First-principles data

The (100) surface of CaCo2BP [I4mm] (5.4 Å film) was studied in PBEsol+DMFT, where its largest lasting moment of a d shell in the paramagnet equals 0.294 μB, its largest instantaneous moment of a d shell equals 1.406 μB and its mass enhancement of the quasiparticles equals 1.412. Within PBEsol+DMFT, a S_{O} center (next to 2 Mn and 1 W) in Mn2HfWO8 [Cmmm] (1 of 16 replaced) (remark: not the ground state) is found to have a largest lasting moment of a d shell in the paramagnet of 3.902 μB and a largest instantaneous moment of a d shell of 4.001 μB. A Mn_{Ni} center in CuNiO2 [P63/mmc] (1 of 8 replaced) was studied in PBEsol+DMFT, where its largest lasting moment of a d shell in the paramagnet equals 2.949 μB and its largest instantaneous moment of a d shell equals 3.116 μB. MoGeO4 [I41md] was studied in PBEsol+DMFT, where its largest lasting moment of a d shell in the paramagnet equals 1.701 μB and its largest instantaneous moment of a d shell equals 2.149 μB.